PBEsol gives a neutral Sn vacancy defect in Pd8InSn2 [Immm, orthorhombic] (33-atom cell, from the pure elements) a ΔE_f of 3.72 eV. r²SCAN gives neutral antisite La on the Ca sublattice in CaLaFe2O6 [R32, rhombohedral] (40-atom cell, from the pure elements) (remark: doubtful) a ΔE_f of -2.07 eV. PBEsol gives a neutral In vacancy defect in ordered In0.5Sc0.5N [Pmc2_1, orthorhombic] (32-atom cell, from the pure elements) a ΔE_f of 6.80 eV. MS1 gives a neutral O vacancy defect (5-fold site) in Ba6HfO8 [Fm-3m, cubic] (30-atom cell, from the pure elements) (remark: doubtful: it includes the strain energy of another functional's geometry) a ΔE_f of 5.76 eV. HSE06 predicts that a neutral Ge vacancy (9-fold site) in TiNbGe [P-62m] (27-atom cell, from the pure elements) (remark: doubtful: it includes the strain energy of another functional's geometry) has a ΔE_f of 3.36 eV. PBEsol predicts that neutral antisite Fe on the Pt sublattice (next to 2 Fe, 7 Pd and 3 Pt) in Fe2Pt5Pd5 [C2/m, monoclinic] (36-atom cell, from the pure elements) has a ΔE_f of 0.06 eV. PET-OMAD-S (machine-learned potential) predicts that a neutral Mg vacancy in MgCu5 [P6/mmm] (36-atom cell, Cu-rich) has a ΔE_f of 2.24 eV. PBEsol predicts that a neutral As vacancy (site 3 of 3) in La2MnPt3As4 [P-4m2] (30-atom cell, from the pure elements) (remark: not the ground state) has a ΔE_f of 2.56 eV. r2SCAN+D3(BJ) gives a neutral Ta vacancy defect in HfTa2SnSe8 [P2/m, monoclinic] (36-atom cell, from the pure elements) a ΔE_f of 3.95 eV. HSE06 predicts that neutral antisite Te on the W sublattice (site 3 of 4) in ordered WS0.25Te1.75 [Cm, monoclinic] (24-atom cell, from the pure elements) (remark: doubtful: it includes the strain energy of another functional's geometry) has a ΔE_f of 3.55 eV. rev-vdW-DF2 predicts that a neutral Zr self-interstitial in ZrTaSn2Se8 [P2/m, monoclinic] (36-atom cell, from the pure elements) (remark: doubtful: it includes the strain energy of another functional's geometry) has a ΔE_f of -2.62 eV. r²SCAN gives neutral antisite Si on the Sn sublattice (site 1 of 3) in Sn3Ge9Si2 [P1, triclinic] (28-atom cell, from the pure elements) a ΔE_f of 0.00 eV. LDA gives a neutral N vacancy defect (site 3 of 4) in V3W3N4 [P4mm, tetragonal] (40-atom cell, from the pure elements) (remark: doubtful: it includes the strain energy of another functional's geometry) a ΔE_f of 1.21 eV. PET-OMAD-S (machine-learned potential) predicts that a neutral Ge vacancy (4-fold site) in Sr2Zn4AlGe3 [P-4m2] (30-atom cell, from the pure elements) has a ΔE_f of 1.46 eV. r2SCAN+D4+SOC predicts that neutral antisite Hg on the S sublattice (site 1 of 4) in Hg2Zn5S4Se3 [Cm, monoclinic] (42-atom cell, from the pure elements) (remark: doubtful: it includes the strain energy of another functional's geometry) has a ΔE_f of 4.29 eV. PET-MAD-S 1.6 (machine-learned potential) gives a neutral Li vacancy defect in LiHfPtAl [F-43m, cubic] (32-atom cell, from the pure elements) a ΔE_f of -0.05 eV. HSE06 predicts that a neutral Al vacancy defect in Pt8PdAl2 [P-1, triclinic] (33-atom cell, from the pure elements) (remark: doubtful: it includes the strain energy of another functional's geometry) has a ΔE_f of 3.89 eV. PET-OMat-S (machine-learned potential) gives a neutral Al vacancy defect in Ga2Al2P3As [C2, monoclinic] (32-atom cell, from the pure elements) a ΔE_f of 4.43 eV. PET-OMat-S (machine-learned potential) predicts that a neutral In vacancy defect (site 1 of 7) in In7N6As [P1, triclinic] (28-atom cell, from the pure elements) has a ΔE_f of 1.21 eV. LDA predicts that a neutral Cu vacancy defect in Mg3Y2Cu [R-3m, rhombohedral] (24-atom cell, from the pure elements) (remark: doubtful: it includes the strain energy of another functional's geometry) has a ΔE_f of 0.82 eV. PET-OMat-S (machine-learned potential) gives neutral antisite Te on the Cu sublattice in CuCo2Te4 [I4_1/amd, tetragonal] (28-atom cell, from the pure elements) a ΔE_f of 1.98 eV. PET-MAD-S 1.6 (machine-learned potential) predicts that a neutral Zr vacancy (site 1 of 2) in Zr2Sn [Pnma] (24-atom cell, Zr-rich) has a ΔE_f of 2.37 eV. WC gives a neutral N vacancy (site 4 of 5) in Sc3InGaN5 [R3m] (40-atom cell, from the pure elements) (remark: doubtful: it includes the strain energy of another functional's geometry) a ΔE_f of 2.91 eV. r²SCAN predicts that a neutral H interstitial in Sc2IrPt [Cmmm, orthorhombic] (32-atom cell, from the pure elements) has a ΔE_f of -0.02 eV. BEEF-vdW gives a neutral P vacancy defect in CsCaP [P4/nmm, tetragonal] (48-atom cell, from the pure elements) (remark: doubtful: it includes the strain energy of another functional's geometry) a ΔE_f of 3.91 eV. PBEsol gives a neutral Pt vacancy defect (4-fold site) in MgLa2Pt3Sn4 [P-4m2, tetragonal] (30-atom cell, from the pure elements) a ΔE_f of 2.21 eV. PET-OMat-S+D3(BJ) (machine-learned potential) gives a neutral Se vacancy defect (4-fold site) in Rb2Se5 [C2/m, monoclinic] (28-atom cell, Se-rich) a ΔE_f of 0.96 eV. r²SCAN predicts that a neutral Ni vacancy defect (next to 12 Co) in MnCo5Ni2 [P4/mmm, tetragonal] (32-atom cell, from the pure elements) has a ΔE_f of 1.55 eV. r²SCAN predicts that neutral antisite As on the Pd sublattice in La2PdAs2 [P6_3/mmc, hexagonal] (30-atom cell, from the pure elements) has a ΔE_f of 1.45 eV. optPBE-vdW gives a neutral Zn vacancy defect in La3ZnO [Imma, orthorhombic] (30-atom cell, from the pure elements) (remark: doubtful: it includes the strain energy of another functional's geometry) a ΔE_f of 1.77 eV. AM05 predicts that a neutral N vacancy defect (next to 2 Al and 3 Mg) in Mg3InAlN4 [Cc, monoclinic] (36-atom cell, from the pure elements) (remark: doubtful: it includes the strain energy of another functional's geometry) has a ΔE_f of 4.53 eV. r²SCAN gives a neutral Ir vacancy defect in Mo6IrPt [Pm-3, cubic] (32-atom cell, from the pure elements) a ΔE_f of 3.17 eV.